Simulation summary

BaF2(111), reaction Ba* + 2 F* + 2 H(Me2amd)(g) → Ba vacancy + Ba(Me2amd)2(g) + 2 HF(g) (Me2amd = N,N'-dimethylacetamidinate) at a top Ba atom (originally bonded to 7 F), 1.48 nm² cell by ωB97M-V//r2SCAN+rVV10 (remark: r2SCAN+rVV10 missed its lab check on which materials etch) => net reaction energy per atom removed 7.52 eV
glassy ZrF4, reaction Zr* + 4 F* + 2 Si(CH3)3(OCH3)(g) → Zr vacancy + ZrF2(OCH3)2(g) + 2 SiF(CH3)3(g) at a top Zr atom (originally bonded to 6 F), 1.39 nm² supercell by rev-vdW-DF2//r2SCAN+rVV10 (remark: r2SCAN+rVV10 missed its lab check on which materials etch; one site of one small amorphous model) => net reaction energy per atom removed 2.15 eV
fluorinated m-HfO2(-111), F areal density 18.3 × 10¹⁴ cm⁻², reaction Hf* + 4 F* + 2 HBr(g) → Hf vacancy + HfF2Br2(g) + 2 HF(g) at a top Hf atom (originally bonded to 6 F; already out on the surface, 6.3 Å from its lattice site), rebuilt surface geometry, in-plane cell area 1.31 nm² by rev-vdW-DF2//r2SCAN+rVV10 (remark: r2SCAN+rVV10 missed its lab check on which materials etch; the surface has many rebuilt forms, and lower ones may exist; the surface is metastable, as it has a lower form) => net reaction energy per atom removed 2.46 eV
GaF3(01-12) at its fivefold site, reaction Ga* + 3 F* + Hdmae(g) → Ga vacancy + GaF2(dmae)(g) + HF(g) (dmae = 2-dimethylaminoethoxide) at a top Ga atom (originally bonded to 5 F), 2.01 nm² cell by HSE06-D3(BJ)//r2SCAN+rVV10 (remark: r2SCAN+rVV10 missed its lab check on which materials etch) => net reaction energy per atom removed 3.21 eV